First-principles data

- B1 YN: r²SCAN average LO phonon energy 68 meV
- BaGaAsO (P6₃mc): r²SCAN average LO phonon energy 35 meV
- Mo₂TeSe₃ (P6̄m2): r²SCAN+rVV10 and r²SCAN average LO phonon energy 33 meV
- AgBO₂ (Cc): r²SCAN average LO phonon energy 38 meV
- Ru₂AsP₃ (Pm): r²SCAN average LO phonon energy 44 meV
- TlBiSe₂ (R3̄m): r²SCAN+rVV10 and r²SCAN average LO phonon energy 18 meV
- ErSF (P4/nmm): r²SCAN average LO phonon energy 43 meV
- AlPSe₄ (P4̄2c): r²SCAN+rVV10 and r²SCAN average LO phonon energy 35 meV
- LiTlHPO₃ (C2): r²SCAN+rVV10 and r²SCAN average LO phonon energy 33 meV
- BaCa₂As₂ (P3̄m1): r²SCAN+rVV10 and r²SCAN average LO phonon energy 22 meV
- BiS₂ (C2/m): r²SCAN+rVV10 and r²SCAN average LO phonon energy 24 meV
- brannerite-type MgV2O6 (C2/m): r²SCAN average LO phonon energy 80 meV
- BaYAgS3 (P21/m): r²SCAN+rVV10 and r²SCAN average LO phonon energy 33 meV
- LaCoSeO₆ (P312): r²SCAN+U average LO phonon energy 53 meV
- Ba₂MgSb₂ (Cmc2₁): r²SCAN+rVV10 and r²SCAN average LO phonon energy 19 meV
- AgZnAsS₃ (Cc): r²SCAN average LO phonon energy 28 meV
- SrAg₂TeSe (P3m1): r²SCAN+rVV10 and r²SCAN average LO phonon energy 19 meV
- Sr2Ta2O7 (Fd-3m): r²SCAN average LO phonon energy 73 meV
- ZrSnO₄ (Cmmm): r²SCAN average LO phonon energy 78 meV
- rock-salt TlCl: r²SCAN+rVV10 and r²SCAN average LO phonon energy 21 meV
- BiIn₂Te₄ (P4/nnc): r²SCAN+rVV10 and r²SCAN average LO phonon energy 15 meV
- In₂(BF₄)F (Cm): r²SCAN+rVV10 and r²SCAN average LO phonon energy 26 meV
- C₁₂H₆N₂O₄Pb (Pmn2₁): r²SCAN+rVV10 and r²SCAN average LO phonon energy 25 meV
- Ba2ZrSe4 (I4/mmm): r²SCAN+rVV10 and r²SCAN average LO phonon energy 22 meV